Calculated properties

| Crystal | Space group | Case | Functional | Remark | Result |
|---|---|---|---|---|---|
| cyclo-CH2CH2CH2CH2CH2CH2CH2CH2 adsorption structure on Rh(111) | - | - | optB88-vdW//rev-vdW-DF2 | the same calculation in rev-vdW-DF2 missed its lab check | adsorbate binding energy (negative = attractive) -0.99 eV; formation energy (reference species: CH4(g), H2(g)) 4.47 eV |
| acid dissociation [MoO2(C2H4NO2)(OH)(H2O)] ⇌ [MoO3(C2H4NO2)(H2O)]⁻ + H⁺ in water | - | ligand, in any protonation state: glycinate | ωB97M-V/SMD//B3LYP-D4 with 12 explicit outer waters | this method missed its lab check; the method's mean absolute error on like measurements is 1.6 log units | pK_a at 25 °C 0.3; standard Gibbs free energy of reaction at 25 °C 1.5 kJ/mol |
| amorphous In-Ga-Zn oxide (In:Ga:Zn = 2:2:1) | - | Ga atom (neighbours O at 1.89, 1.97, 1.99, 2.06 and 2.07 Å; H at 1.78 Å; nearest metal In at 3.10 Å; 1.78 Å from the defect) at interstitial H (charge -1; as H on metal; nearest metals Ga at 1.8 Å, In at 2.0 Å, In at 2.7 Å, In at 3.0 Å and Ga at 3.0 Å) | r2SCAN ΔSCF | not checked against measurements; a learned potential made the glass; usually not the lowest form at this charge; without the cell's charged background, about 0.2 eV higher per unit of positive charge | Ga 2p core-level binding energy shift relative to the Ga average in the defect-free film -0.40 eV |
| polar orthorhombic (Pca21) Hf0.5Zr0.5O2 with Sc on 6.25% of the cation sites and compensating vacancies on 1.56% of the O sites | - | (001) film at +2% biaxial strain, one quasi-random Hf15Zr15Sc2O63 cell, uniform polarization reversal with the polar and spacer layers swapping roles | r2SCAN+rVV10 | - | mean anion displacement relative to the cations 0.499 Å; effective anion charge averaged over the switching path -1.88 e |
| the reaction Al(CH3CH(CH2)CH3)3(g) + Co(acac)2(g) → CoAl(s) + 3 CH3C(CH2)CH3(g) + 2 CH3CCH(g) + 4 CO(g) + 9/2 H2(g) | - | acac: acetylacetonate | r2SCAN+rVV10//rev-vdW-DF2 | this method missed its lab check, putting depositions too far uphill | reaction energy (electronic) 11.79 eV; Gibbs free energy change at 200 °C for gaseous reactants and products each at 1 bar 2.08 eV; Gibbs free energy change at 300 °C for gaseous reactants and products each at 1 bar 0.38 eV; Gibbs free energy change at 400 °C for gaseous reactants and products each at 1 bar -1.33 eV |
| gas-phase dissociation ZnMe(SH)⁻ → Zn(SH)⁻ + CH3 | - | - | ωB97M-V//ωB97X-D3(BJ) | not checked against measurements | dissociation energy D_0 1.41 eV |
| amorphous Si2N2O with surface concentrations [NH2] = 1.7 nm⁻², [OH] = 3.4 nm⁻² and [NH] = 3.4 nm⁻² | - | etch step (*NH)2(*O)Si(OH) + HF(g) + NH3(g) → (*NH)(*O)SiF(OH) + *NH2 + NH3(g) (HF breaking the Si-N back bond, with NH3 as the proton's relay), at the silicon atom that originally has 1.62 and 1.66 Å Si-O bonds and 1.70 and 1.73 Å Si-N bonds, losing the 1.73 Å bond, 1.18 nm² per cell | r2SCAN+rVV10 | one patch of a glass that a learned potential made; one site of one small amorphous model; the surface is metastable, as it has a lower form | q_Hirshfeld(reacting F, TS) -0.26 e |
| zb-AlN:In with In on 16.7% of cation sites | - | zero stress, one Al40In8N48 special quasirandom structure (SQS) | LDA | not checked against measurements | relative energy (wurtzite phase = 0) 45.6 meV per formula unit |
| gas-phase dissociative electron attachment e⁻ + Al(vinyl)Cl2 → AlCl2 + C2H3⁻ | - | - | ωB97M-V//ωB97X-D3(BJ) | not checked against measurements | minimum energy thermochemically required for the reaction at 0 K 3.30 eV |
| amorphous Al2O3 with 7.2 OH per nm² | - | reaction SnCl4 → SnCl3* + Cl*, 1.11 nm² cell | r2SCAN+rVV10 | one patch of a glass that a learned potential made; other bonds change too; the slab has a lower form | q_Bader of the reacting O atom at the transition state -1.50 e; q_Bader of the reacting Al atom at the transition state 2.58 e; q_Bader of the reacting Sn atom at the transition state 2.27 e; q_Bader of the reacting Cl atom at the transition state -0.83 e |
| amorphous In-Ga-Zn-O (In:Ga:Zn = 5:1:6) | - | O atom (neighbours Zn at 1.93 Å (which has 3 O), Zn at 2.00 Å (4 O), Zn at 2.01 Å (4 O), Zn at 2.01 Å (4 O); 2.21 Å from the defect) at an O vacancy (charge +1; the missing O was bonded to 1 In and 3 Zn; nearest metals In at 1.6 Å, Zn at 2.0 Å, Zn at 2.2 Å, Zn at 2.6 Å and Zn at 3.0 Å) | LAK on r2SCAN geometries | not checked against measurements; a learned potential made the glass; this form is never the stable one in HSE06 | one-third of the trace of the ¹⁷O hyperfine tensor -62.2 MHz; smallest-magnitude principal component of the oxygen-17 hyperfine interaction -52.0 MHz; ¹⁷O HFC tensor principal value of intermediate magnitude -52.1 MHz; ¹⁷O hyperfine tensor eigenvalue of greatest magnitude -82.6 MHz |
| gas-phase reaction AlCl2(OSiH3) → AlCl(OSiH3) + Cl | - | - | ωB97M(2)//PBE0-D3(BJ) | not checked against measurements | bond dissociation enthalpy, ΔH_298 484.3 kJ/mol |
| Ge(111), with one Cl on each top Ge atom | - | etch step (*Ge)3GeCl + HF(g) → (*Ge)2GeClF + *GeH (HF breaking the Ge-Ge back bond), 1.25 nm² cell | HSE06-D3(BJ)//r2SCAN+rVV10 | r2SCAN+rVV10 missed its lab check on barriers | forward barrier from the adsorbed state 2.57 eV; barrier height relative to the separated reactants 2.43 eV; energy barrier for the reverse reaction 1.28 eV |
| interstitial O2 in a-InGaZnO with In:Ga:Zn = 2:1:1 | - | adjacent to a void, where the charge 0 state is a triplet O2 molecule with no metal bound to either O | HSE06 | a learned potential made the glass; not checked against measurements, and a related check on crystals missed; one site in one model | E_c − ε(0/2-) -0.05 eV; E_c − ε(0/-) 0.18 eV; E_c − ε(-/2-) -0.28 eV |
| gas-phase dissociative ionization e⁻ + SnCl2(NHMe2) → SnCl(NHMe2) + Cl⁺ + 2 e⁻ | - | - | ωB97M-V//ωB97X-D3(BJ) | not checked against measurements | minimum energy thermochemically required for the reaction at 0 K 17.18 eV |
| reaction Ta((CH3)3CN)(N(CH3)2)2* → Ta((CH3)3CN)(N(CH3)2)* + N(CH3)2* on Al-terminated Al3Ta(110) | - | - | optB88-vdW//rev-vdW-DF2 | the same calculation in rev-vdW-DF2 missed its lab check | intrinsic activation energy of the surface step, from the adsorbed reactant 0.63 eV |
| one adsorbed N atom on an Cu(111) substrate | - | - | r2SCAN+rVV10 | not checked against measurements | E_b of the adatom relative to the free atom (negative = bound) -3.424 eV |
| transition state of the gas-phase protolysis Ir(Me-amd)(CO)2 + N2H4 → Ir(NH2NH)(CO)2 + HMe-amd | - | singlet path; HMe-amd: N,N'-dimethylacetamidine, Me-amd: N,N'-dimethylacetamidinate | ωB97X-D3(BJ) | - | bond-breaking Ir···N distance 2.11 Å; Ir–N Mayer BO (bond being broken) 0.48; bond-breaking H···N distance 1.29 Å; H–N Mayer BO (bond being broken) 0.56; d(Ir–N) of the forming bond 2.09 Å; Mayer bond order of the forming Ir-N bond 0.63 |
| the gas-phase dissociative electron attachment e⁻ + HfMeF2 → HfMeF⁻ + F | - | - | CCSD(T)//ωB97X-D3(BJ) | not checked against measurements | minimum energy thermochemically required for the reaction at 0 K 6.16 eV |
| step Al(acac)I2_ads → AlI2_ads + acac_ads on the Al/Sc-terminated Al3Sc(111) slab | - | acac: acetylacetonate | RPBE//rev-vdW-DF2 | this method puts whole depositions too far uphill | reaction energy with each species adsorbed separately -0.01 eV |
| free-standing (100) slab of tetragonal (P42/nmc) ZrO2 with 8 cation layers | - | both surfaces with 2 × (2 F in place of one O) per 37 Å² cell each, indexed to a 3.6 Å × 3.6 Å × 5.2 Å cell | r2SCAN+rVV10 | not checked against measurements | ⟨d_bond⟩ in cation layer 1 from the surface (both faces averaged) 2.058 Å; ⟨d_bond⟩ in cation layer 2 from the surface (both faces averaged) 2.155 Å; ⟨d_bond⟩ in cation layer 3 from the surface (both faces averaged) 2.166 Å; ⟨d_bond⟩ in cation layer 4 from the surface (both faces averaged) 2.158 Å |
| pair of neutral Rb and Bi atoms in vacuum | - | lowest state found, E(AB) − E(A) − E(B) | scalar-relativistic LDA | not checked against measurements; lacks spin-orbit coupling, which matters here | interaction energy ΔE_int at 1.1 Å 187.9 eV; interaction energy ΔE_int at 1.2 Å 126.9 eV; interaction energy ΔE_int at 1.3 Å 86.92 eV; interaction energy ΔE_int at 1.4 Å 60.00 eV; interaction energy ΔE_int at 1.5 Å 41.51 eV; interaction energy ΔE_int at 1.6 Å 28.70 eV |
| monoclinic hafnium oxide | P2_1/c | N-C pair (N_{O}–C_{O}), charge +2, at a 3-fold site of O, C1 symmetry, local vibrational mode: the only one, mainly a stretch of N-C | HSE06 at r2SCAN's lattice | its lab check passed, but had no case like this | harm. freq. 1771 cm-1 |
| monoclinic ScAl7N8 | Cm | As-for-Al substitution (As_{Al}), alloy with ordered site occupancy, 2a crystallographic site with 4 adjacent nitrogen atoms, 1.91 Å away on average | r2SCAN with HSE06 band edges | such peaks were too low in GaN | PL band maximum ħω_max for radiative capture of a VBM hole in charge state 0 2.00 eV |
| gas-phase reaction Zn(iPr-amd)(C2H5) → Zn(C2H5) + iPr-amd | - | iPr-amd: N,N'-diisopropylacetamidinate | a collision-limit estimate on ωB97M(2)//PBE0-D3(BJ) with Lindemann falloff | not checked against measurements | common logarithm of an upper bound to k in s⁻¹ at 300 °C, N2 bath gas at 100 Pa -13.8 |
| SnF4(001) | - | ligand transfer F* + Si(CH3)4 → CH3* + SiF(CH3)3, which hands CH3 to a top Sn atom (originally bonded to 6 F), 1.65 nm² cell | RPBE//r2SCAN+rVV10 | not checked against measurements | binding energy of the reactant on the surface before reaction (negative if bound) 0.27 eV; reaction energy from the separated reactants to the separated products -1.37 eV |
| α-quartz silica | P3_221 | Ge-Al pair (Ge_{Si}–Al_{Si}), in the q = -1 charge state | r2SCAN | - | QTAIM charge of a single O atom 3.0 Å away from the defect centre -1.48 e; QTAIM charge of a single O atom 3.2 Å away from the defect centre -1.63 e; average Bader charge of 2 Si atoms 3.5 Å from the defect center 3.25 e; QTAIM charge of a single O atom 3.7 Å away from the defect centre -1.63 e; QTAIM charge of a single Si atom 3.8 Å away from the defect centre 3.25 e; QTAIM charge of a single Si atom 3.9 Å away from the defect centre 3.25 e |
| heterostructure of SiO2 on 4H-SiC with (11-20) substrate orientation | - | O atom (bonded to 1 C at 1.47 Å and 1 Si at 1.65 Å with an angle of 117°; 0.6 Å into the amorphous SiO2 from the interface) in a stack | PBEsol ΔSCF on HSE06 geometries | atoms' shifts narrowly missed their lab check; one small model of the interface | O 1s XPS peak shift towards higher binding energy from the average position inside the amorphous SiO2 -0.77 eV; initial-state component of the oxygen 1s chemical shift from the mean peak position inside the amorphous SiO2 0.40 eV; final-state screening component of the O 1s XPS shift from the mean line in the bulk-like region of the amorphous SiO2 -1.17 eV |
| amorphous In-Ga oxide (In:Ga = 3:1) | - | Ga atom (bonded to 4 O; 3.34 Å from the defect) at interstitial H (charge -1; as H on metal; nearest metals In at 1.8 Å, In at 2.0 Å, Ga at 3.3 Å, Ga at 3.4 Å and Ga at 3.5 Å) | LAK on r2SCAN geometries | such values missed their lab check; a learned potential made the glass; usually not the lowest form at this charge; includes a lasting rearrangement of the glass | ⁷¹Ga NMR quadrupolar coupling parameter C_Q 13.8 MHz |
| pair of neutral Al and Pd atoms in vacuum | - | lowest state found, E_int/V_nn, with V_nn the nuclear repulsion energy | scalar-relativistic r2SCAN | not checked against measurements | screening function Φ(R = 0.2 Å) 0.250; screening function Φ(R = 0.25 Å) 0.192; screening function Φ(R = 0.3 Å) 0.151; screening function Φ(R = 0.35 Å) 0.123; screening function Φ(R = 0.4 Å) 0.100; screening function Φ(R = 0.45 Å) 0.0810 |
| the reaction CO* → C* + O* on Ru(0001) precovered with 11.8 O per nm² | - | 1.02 nm² cell | r2SCAN+rVV10//rev-vdW-DF2 | the same calculation in rev-vdW-DF2 missed its lab check on clean surfaces' barriers | intrinsic activation energy of the surface step, from the adsorbed reactant 4.05 eV; E_TS − E(separately adsorbed products) 1.76 eV; E_a,app (from the gas-phase reactant) 2.23 eV; ΔE_TS relative to the clean surface (gas-phase reference for both) 2.38 eV |
| decomposition of surface-bound SiBr3N(CH3)2 to surface-bound N(CH3)2 and SiBr3 on silicon-terminated tetragonal WSi2(112) | - | - | harmonic transition-state theory on rev-vdW-DF2 | this method missed its lab check on barriers; the saddle is mainly another motion than the bond's breaking; further bonds break past the saddle | log10(k_1/s⁻¹), forward step, T = 200 °C 5.4; log10(k_1/s⁻¹), forward step, T = 300 °C 6.7; log10(k_1/s⁻¹), forward step, T = 400 °C 7.7; lg(k_rev/s⁻¹) at 300 °C, site-normalised, unit coverages -4.4; log₁₀ of the surface reaction probability per collision from the gas phase at 300 °C -3.6 |